Computed values

Compound, Symmetry, Case, Method, "Refractive index at 355 nm, if that lies below the direct gap", "Birefringence at 355 nm, if that lies below the direct gap"
ZnBe4(CN2)5, I-4, "gap: HSE06, wavelength: 355, thickness: 500", "r²SCAN with independent particles and HSE06's gap, at 355 nm", 2.03, 0.910